* rutile SnO2 (#136), Sn-site Hg, charge +1, spin 1/2, about C2h symmetry, nucleus: Sn with 6 O at 2.04 to 2.13 Å, 3.88 Å from the atom with the most spin, mean of 2 alike: DFT-HSE06 (remark: the isotropic part lacks core polarization) Fermi contact term of the ¹¹⁹Sn hyperfine interaction 27.7 MHz, anisotropic ¹¹⁹Sn hyperfine coupling constant b (A∥ = a + 2b) -0.63 MHz